Compound & System & Theory & Mixing enthalpy ΔH_mix with respect to HfZrP2Cl2 and HfZrP2I2 in the same 2D structure [meV atom⁻¹] \\
\hline
Hf2Zr2P4ICl3 & sheet & MACE-MPA-0+D3(BJ) (machine-learned potential) & 7.660 \\